Computed values

Within r2SCAN on r2SCAN+rVV10 geometries, a surface N atom (bonded to 2 H and Si, and to Ga of the adsorbate; donating an H bond to N; level with the adsorbate-free surface's top heavy atom) beside the adsorbed product of the step N-GaMe2* + NH3 → N-GaMe(NH2)* + CH4 (earlier: GaMe3 binds at N-H and loses Me as CH4) on β-Si3N4(0001) slab terminated by 6.0 NH2 and 6.0 NH per square nanometer of surface (adsorbed at an areal density of 0.67/nm²) (remark: the product may have lower forms) is found to have a Bader charge on N in the ground state of -1.61 e and a final-state partial charge on N from Bader analysis, including the charge of the core hole of -1.43 e.